DFT results

- ZnHg2SSe2 [Cmc21]: r2SCANh calculated energy gap 0.8 eV
- HfSe₂Br₂ [C2/m, monoclinic]: LDA calculated energy gap 1.0 eV
- Ga₄Al₃PAs₆ [R3m, rhombohedral], -1.5% uniaxial strain parallel to [0001]: LDA calculated energy gap 0.7 eV
- La₄O₄TeS [Cmmm, orthorhombic]: B3PW91 calculated energy gap 3.7 eV
- intermetallic MgIr₂ [Fd3̄m, cubic]: HSE06 calculated energy gap 0.0 eV
- BaFeSO [P2₁/m, monoclinic]: PBEsol+DMFT calculated energy gap 1.8 eV
- Ca5As5P3 [Cm]: DSH calculated energy gap 1.7 eV
- yttrium hafnium carbide Y₂HfC₃ [I4/mmm, tetragonal]: HSE06 calculated energy gap 0.0 eV
- CsRbNa₂Ti₂O₆ [Amm2, orthorhombic], +1.2% uniaxial strain parallel to [100]: PBE0-1/3 calculated energy gap 6.9 eV
- calcium lanthanum telluride CaLa₂Te₃ [P3̄m1, trigonal], applied [0001]–[11̄00] shear of +3.6%: LDA calculated energy gap 0.0 eV
- MgSc₂SiO₆ [R3̄, rhombohedral]: HSE06 calculated energy gap 6.5 eV
- Li₃BrICl [Cc, monoclinic], ε_biax = -0.75% in the (100) plane: r2SCAN calculated energy gap 5.0 eV
- scandium zirconium mercury nitride ScZr₂HgN [P4/mmm, tetragonal]: r2SCAN+D3(BJ)+SOC calculated energy gap 0.0 eV
- lanthanum bismuth oxide LaBiO₄ [I4₁/a, tetragonal], using the LaSbO₄ cell parameters: DD-r2SCANH calculated energy gap 3.4 eV
- InAl2AsPSb [C2]: optB88-vdW calculated energy gap 0.6 eV
- barium scandium tungsten oxide Ba₃Sc₂WO₉ [P3̄m1, trigonal]: HISS+SOC calculated energy gap 4.4 eV
- strontium palladium platinum oxide SrPdPt₂O₆ [Cmmm, orthorhombic], ε_biax = +1.5% in the (100) plane: SCAN calculated energy gap 0.2 eV
- BaCa2P2 [P-3m1]: ωB97X calculated energy gap 6.5 eV
- fct CoPt, uniaxial ε_[001] = +2%, ε_⊥ = 0: revTPSS calculated energy gap 0.0 eV [measured: unstrained CoPt (phase not stated): band gap = 0 eV (metallic, no gap)]
- V3Cu2 [I4/mmm]: PBEsol+DMFT calculated energy gap 0.0 eV
- intermetallic Y₃PdIn₂Al₃ [P6̄2m, hexagonal]: HSE06 calculated energy gap 0.0 eV
- 3R-molybdenum(IV) telluride: r2SCAN+rVV10 calculated energy gap 0.9 eV [measured: MoTe2 (2H, P63/mmc): band gap = 1.0 eV]
- Na2PbCdCl6 [R3], +1% uniaxial strain along [1-100]: HSE12 calculated energy gap 4.9 eV
- Be₂Hg₂STe₃ [Pmm2, orthorhombic]: GW (G0W0@PBE) calculated energy gap 0.7 eV
- MgZn₅S₃Se₃ [P3m1, trigonal], ε_biax = +2.4% in the (0001) plane: PBEsol calculated energy gap 1.6 eV
- potassium zinc lead oxide K₂ZnPbO₄ [P2/m, monoclinic]: EV93 calculated energy gap 1.5 eV
- silicon(IV) selenide (SiSe₂) [Pa3̄, cubic]: PBEsol calculated energy gap 0.0 eV [measured: SiSe2 (phase not stated): band gap = 2.4 eV]
- barium calcium telluride BaCa₄Te₅ [C2/m, monoclinic], -4.5% biaxial strain in (001), no Poisson relaxation: PBEsol calculated energy gap 1.0 eV
- intermetallic Nb₃Mo₃AgAl [Pmm2, orthorhombic]: HISS calculated energy gap 0.0 eV
- GaAl2InAs2PSb [Pm]: r2SCAN calculated energy gap 0.4 eV
- intermetallic ZrCu₂Ga [Fm3̄m, cubic], -2.25% uniaxial strain parallel to [111]: HISS+SOC calculated energy gap 0.0 eV
- CoAuCu [P3m1]: PBEsol+DMFT calculated energy gap 0.0 eV